DFT results

## (Y, W) co-doped monoclinic ZrO2 (P21/c) with 12.5% Y and 6.25% W on the cation sites, zero pressure, one Zr26Y4W2O64 SQS
r2SCAN+rVV10 results
remark: not checked against measurements
mean optical permittivity: 4.92

## tetragonal (P42/nmc) Hf0.5Zr0.5O2 with Ga on 6.25% of the cation sites and compensating vacancies on 1.56% of the O sites, clamped to the polar phase's (111) plane at +3% biaxial strain, in its own lowest orientation, one quasi-random Hf15Zr15Ga2O63 cell
DFT (LDA) results
remark: not checked against measurements; the tetragonal cell is distorted, and is tetragonal only on average
mean optical permittivity: 5.22

## tetragonal (P42/nmc) ZrO2 with Gd on 6.25% of the cation sites and compensating vacancies on 1.56% of the O sites, clamped to the polar phase's (111) plane at -3% biaxial strain, in its own lowest orientation, one quasi-random Zr30Gd2O63 cell
DFT (LDA) results
remark: not checked against measurements
mean optical permittivity: 5.49

## tetragonal (P42/nmc) ZrO2 with Al on 3.12% of the cation sites, Gd on 3.12% of the cation sites and compensating vacancies on 1.56% of the O sites, stress-free, one quasi-random Zr30AlGdO63 cell
DFT (LDA) results
remark: not checked against measurements
mean optical permittivity: 5.48

## P21/c HfO2 co-doped with 6.25% La and 6.25% Gd on the cation sublattice, charge-compensated by vacancies on 3.12% of O sites, zero pressure, one Hf28La2Gd2O62 SQS
DFT (PBEsol) results
remark: not checked against measurements
mean optical permittivity: 4.90

## polar orthorhombic (Pca21) ZrO2 with Ga on 6.25% of the cation sites and Ta on 6.25% of the cation sites, stress-free, one quasi-random Zr28Ga2Ta2O64 cell
DFT (PBEsol) results
remark: not checked against measurements
mean optical permittivity: 5.52

## tetragonal (P42/nmc) ZrO2 with Sb on 12.5% of the cation sites and compensating vacancies on 3.12% of the O sites, stress-free, one quasi-random Zr28Sb4O62 cell
DFT (r2SCAN) results
remark: not checked against measurements; the tetragonal cell is distorted, and is tetragonal only on average
mean optical permittivity: 5.23

## Pca2_1 HfO2:(Al,Y) with 6.25% Al and 6.25% Y on the cation sublattice and 3.12% charge-compensating V_O on the O sublattice, zero pressure, one Hf28Al2Y2O62 SQS
r2SCAN+rVV10 results
remark: not checked against measurements; the polar phase is strongly distorted
mean optical permittivity: 4.57

## tetragonal (P42/nmc) ZrO2 with Y on 6.25% of the cation sites and compensating vacancies on 1.56% of the O sites, clamped to the polar phase's (111) plane at -3% biaxial strain, in its own lowest orientation, one quasi-random Zr30Y2O63 cell
DFT (r2SCAN) results
remark: not checked against measurements; the tetragonal cell is distorted, and is tetragonal only on average
mean optical permittivity: 4.84

## monoclinic (P21/c) ZrO2 with N on 3.12% of the anion sites and compensating vacancies on 1.56% of the O sites, stress-free, Zr32O61N2 cell
hybrid DFT (HSE06) results
remark: not checked against measurements
mean optical permittivity: 4.59

## polar orthorhombic (Pca21) ZrO2 with Nd on 12.5% of the cation sites and compensating vacancies on 3.12% of the O sites, stress-free, one quasi-random Zr28Nd4O62 cell
DFT (PBEsol) results
remark: not checked against measurements; the polar phase is strongly distorted
mean optical permittivity: 5.37

## ZrO2 (polar orthorhombic, No. 29) doped with La on 6.25% of cation sites and H on 3.12% of anion sites, zero pressure, one Zr30La2O62H2 SQS
r2SCAN+rVV10 results
remark: not checked against measurements
mean optical permittivity: 5.05

## (La,Gd):ZrO2, tetragonal P42/nmc, 3.12% La plus 3.12% Gd cation-site substitution with compensating vacancies on 1.56% of O sites, zero pressure, one Zr30LaGdO63 SQS
DFT (r2SCAN) results
remark: not checked against measurements
mean optical permittivity: 5.01

## Mg,Ta-codoped polar orthorhombic ZrO2 (Pca2₁) with 3.12% Mg and 6.25% Ta on the cation sites, zero pressure, one Zr29Ta2MgO64 SQS
hybrid DFT (HSE06) results
remark: not checked against measurements
mean optical permittivity: 4.68

## strontium-doped tetragonal ZrO2 (space group P42/nmc) with Sr on 3.12% of its cation sites and compensating vacancies on 1.56% of its O sites, film constrained in plane to the (001) net of the polar phase, biaxially strained by -2%, own lowest-energy orientation, alloy modeled by one Zr31SrO63 SQS
DFT (PBEsol) results
remark: not checked against measurements
mean optical permittivity: 5.51

## monoclinic (P21/c) ZrO2 with Al on 12.5% of the cation sites and Nb on 12.5% of the cation sites, stress-free, one quasi-random Zr24Al4Nb4O64 cell
DFT (r2SCAN) results
remark: not checked against measurements
mean optical permittivity: 4.86

## ZrO2, tetragonal, S.G. P42/nmc, 6.25% of cation sites occupied by Si, film constrained in plane to the (001) net of the polar phase, biaxially strained by -3%, own lowest-energy orientation, alloy modeled by one Zr30Si2O64 SQS
DFT (r2SCAN) results
remark: not checked against measurements; the tetragonal cell is distorted, and is tetragonal only on average
mean optical permittivity: 4.90

## (Gd,Ti):HfO2, tetragonal P42/nmc, 12.5% Gd plus 6.25% Ti cation-site substitution with compensating vacancies on 3.12% of O sites, zero pressure, one Hf26Gd4Ti2O62 SQS
r2SCAN+rVV10 results
remark: not checked against measurements; the tetragonal cell is distorted, and is tetragonal only on average; nearer to cubic than to tetragonal
mean optical permittivity: 4.75

## tetragonal Hf0.5Zr0.5O2 (P42/nmc), film constrained in plane to the (111) net of the polar phase, biaxially strained by -1%, own lowest-energy orientation, alloy modeled by one Hf16Zr16O64 SQS
DFT (r2SCAN) results
remark: not checked against measurements
mean optical permittivity: 4.90

## Sc,V-codoped polar orthorhombic ZrO2 (Pca2₁) with 6.25% Sc and 6.25% V on the cation sites, zero pressure, one Zr28Sc2V2O64 SQS
DFT (r2SCAN) results
remark: not checked against measurements
mean optical permittivity: 5.16

## (Sc, Ta) co-doped monoclinic HfO2 (P21/c) with 3.12% Sc and 3.12% Ta on the cation sites, zero pressure, one Hf30ScTaO64 SQS
hybrid DFT (HSE06) results
remark: not checked against measurements
mean optical permittivity: 4.29

## strontium-doped tetragonal HfO2 (space group P42/nmc) with Sr on 6.25% of its cation sites and compensating vacancies on 3.12% of its O sites, film constrained in plane to the (111) net of the polar phase, biaxially strained by 0%, own lowest-energy orientation, alloy modeled by one Hf30Sr2O62 SQS
r2SCAN+rVV10 results
remark: not checked against measurements; the tetragonal cell is distorted, and is tetragonal only on average
mean optical permittivity: 4.63

## Ni-doped monoclinic ZrO2 (P21/c) with Ni on 6.25% of cation sites and charge-compensating vacancies on 3.12% of O sites, zero pressure, one Zr30Ni2O62 SQS
hybrid DFT (HSE06) results
remark: not checked against measurements
mean optical permittivity: 4.44

## La-doped tetragonal ZrO2 (P42/nmc, 12.5% cation substitution, 3.12% of O sites vacant for charge compensation) with dopants sequentially filling adjacent cation planes perpendicular to the b axis of the polar phase, variable-cell relaxation to zero stress, Zr28La4O62 supercell
r2SCAN+rVV10 results
remark: not checked against measurements; the tetragonal cell is distorted, and is tetragonal only on average
mean optical permittivity: 4.99

## Hf0.5Zr0.5O2, tetragonal, S.G. P42/nmc, 6.25% of cation sites occupied by Ce, film constrained in plane to the (111) net of the polar phase, biaxially strained by 0%, own lowest-energy orientation, alloy modeled by one Hf15Zr15Ce2O64 SQS
DFT (r2SCAN) results
remark: not checked against measurements
mean optical permittivity: 5.04

## beryllium-doped tetragonal Hf0.5Zr0.5O2 (space group P42/nmc) with Be on 3.12% of its cation sites and compensating vacancies on 1.56% of its O sites, film constrained in plane to the (111) net of the polar phase, biaxially strained by -2%, own lowest-energy orientation, alloy modeled by one Zr16Hf15BeO63 SQS
DFT (LDA) results
remark: not checked against measurements; the tetragonal cell is distorted, and is tetragonal only on average
mean optical permittivity: 5.25

## lanthanum-doped tetragonal HfO2 (space group P42/nmc) with La on 12.5% of its cation sites and compensating vacancies on 3.12% of its O sites, film constrained in plane to the (001) net of the polar phase, biaxially strained by -2%, own lowest-energy orientation, alloy modeled by one Hf28La4O62 SQS
r2SCAN+rVV10 results
remark: not checked against measurements; the tetragonal cell is distorted, and is tetragonal only on average
mean optical permittivity: 4.69

## tetragonal P42/nmc Hf0.5Zr0.5O2 co-doped with Ta on 6.25% of cation sites and N on 3.12% of anion sites, zero pressure, one Hf15Zr15Ta2O62N2 SQS
DFT (PBEsol) results
remark: not checked against measurements; the cell is held, and may deform if free
mean optical permittivity: 5.51

## aluminum-doped tetragonal ZrO2 (space group P42/nmc) with Al on 6.25% of its cation sites and compensating vacancies on 1.56% of its O sites, film constrained in plane to the (111) net of the polar phase, biaxially strained by -2%, own lowest-energy orientation, alloy modeled by one Zr30Al2O63 SQS
r2SCAN+rVV10 results
remark: not checked against measurements
mean optical permittivity: 4.95

## tetragonal (P42/nmc) ZrO2 with Ca on 3.12% of the cation sites, compensating vacancies on 1.56% of the O sites and uncompensated vacancies on 1.56% of the O sites, stress-free, one quasi-random Zr31CaO62 cell
r2SCAN+rVV10 results
remark: not checked against measurements
mean optical permittivity: 5.26

## tetragonal (P42/nmc) ZrO2 with Al on 9.38% of the cation sites and V on 9.38% of the cation sites, stress-free, one quasi-random Zr26Al3V3O64 cell
DFT (LDA) results
remark: not checked against measurements; the tetragonal cell is distorted, and is tetragonal only on average; the cell is held, and may deform if free
mean optical permittivity: 5.64

## (Lu, Ta) co-doped monoclinic HfO2 (P21/c) with 3.12% Lu and 3.12% Ta on the cation sites, zero pressure, one Hf30LuTaO64 SQS
DFT (LDA) results
remark: not checked against measurements
mean optical permittivity: 5.01